Calculated properties

In2Se (P-3m1, No. 164) by r2SCAN+rVV10 -> calculated band-gap energy 0.00 eV
Cd4HgS3Te2 (R3m, No. 160), strained +6.75% in shear between [11-20] and [1-100] by PBEsol (remark: doubtful: differences from other cells or methods may come from unequal k-meshes, smearings or other settings; without LO-TO splitting) -> maximum zone-center phonon frequency (no LO-TO splitting) 285 cm^-1
PdSnF6 (R-3), +1.5% biaxial strain in the (0001) plane, other dimensions held by PET-MAD-S 1.6 (machine-learned potential) -> min. optical phonon freq. at Γ (imag. as negative) -66.95 cm^-1
antifluorite Na2Se by PBEsol -> compression modulus 25 GPa
In4AsSb3 (I-42m, No. 121) by PBEsol -> cell volume per atom 32.9 Å^3/atom
CaMgGe (P4/nmm, No. 129) by HSEsol -> calculated smallest direct gap 0.520 eV, harmonic average of the effective mass of holes over crystal directions 0.254 m0
Ag3CuAl2 (P3m1) by AM05 -> electronic DOS in a window of about ±0.2 eV centered on the Fermi energy 0.270 states/eV per atom
MgY2Al (Fm-3m, No. 225) by r²SCAN -> electronic DOS in a window of about ±0.2 eV centered on the Fermi energy 0.542 states/eV per atom, Fermi velocity averaged over the Fermi surface 3.918 10⁵ m/s, Voigt–Reuss–Hill shear modulus 39.12 GPa, E_Hill 95.58 GPa, C11 82.52 GPa, C12 44.56 GPa
IrAgCuGa (F-43m), on the lattice of IrPdCuGa by optB88-vdW -> electronic DOS in a window of about ±0.2 eV centered on the Fermi energy 0.357 states/eV per atom, Fermi velocity averaged over the Fermi surface 7.647 10⁵ m/s
half-Heusler TiPtGe (F-43m) by HSE06 -> calculated band-gap energy 1.66 eV
In3NAs2 (P3m1), +1.5% uniaxial strain along [0001] by PBEsol -> electronic DOS in a window of about ±0.2 eV centered on the Fermi energy 0.143 states/eV per atom, strain energy per atom 1.695 meV atom⁻¹, uniaxial stress (tension positive) 1.593 GPa
Ba2CN2BrCl (Cm, No. 8) by PBEsol -> isotropic aggregate VS 1.661 km s⁻¹, ΘD (elastic) 190.7 K